Computed values

1. a-Hf<sub>0.77</sub>Al<sub>0.23</sub>O<sub>1.442</sub>N<sub>0.295</sub>: r2SCAN+rVV10 (remark: a learned potential made the glass) gravimetric density 8.601 g/cm³, tensile modulus 159 GPa, mean cationic coordination number ⟨CN⟩ 5.91, avg. bond length 2.073 Å, energy of formation -3.24 eV atom⁻¹
2. amorphous 72.6SiO<sub>2</sub>-23.6La<sub>2</sub>O<sub>3</sub>-3.8B<sub>2</sub>O<sub>3</sub> (mol%): r2SCAN+rVV10 (remark: a learned potential made the glass) gravimetric density 4.057 g/cm³, tensile modulus 71.0 GPa, mean cationic coordination number ⟨CN⟩ 5.15, avg. bond length 2.081 Å, energy of formation -3.27 eV atom⁻¹
3. amorphous Nb17Te83 oxide: r2SCAN+rVV10 (remark: a learned potential made the glass) gravimetric density 5.416 g/cm³, tensile modulus 53.2 GPa, mean cationic coordination number ⟨CN⟩ 4.39, avg. bond length 1.974 Å, energy of formation -1.44 eV atom⁻¹
4. amorphous 94.2SiO<sub>2</sub>-5.8Y<sub>2</sub>O<sub>3</sub> (mol%): r2SCAN+rVV10 (remark: a learned potential made the glass) gravimetric density 2.540 g/cm³, tensile modulus 56.5 GPa, mean cationic coordination number ⟨CN⟩ 4.15, avg. bond length 1.709 Å, energy of formation -3.04 eV atom⁻¹